1. RaFAt [P4/nmm]: r²SCAN+rVV10+SOC (remark: doubtful: it includes the strain energy of another functional's geometry) E_f -2.94 eV atom⁻¹